* Cd10SeSTe8 [Cm]: DFT-PBE directional harmonic mean hole mass ⟨1/m_h*⟩⁻¹ 0.125 mₑ, mixing energy relative to Cd₅SeTe₄ and Cd₅STe₄ in the R3m structure -0.373 meV/atom
* Cd₂HgCl₆ [C2/m, no. 12]: GLLB-SC directional harmonic mean hole mass ⟨1/m_h*⟩⁻¹ 1.733 mₑ
* KInTe₂ [I4/mcm, no. 140]: DFT-r2SCAN directional harmonic mean hole mass ⟨1/m_h*⟩⁻¹ 0.637 mₑ
* gallium(II) telluride [R3m, no. 160], ultrathin sheet, layer number N = 1: optB88-vdW directional harmonic mean hole mass ⟨1/m_h*⟩⁻¹ 1.937 mₑ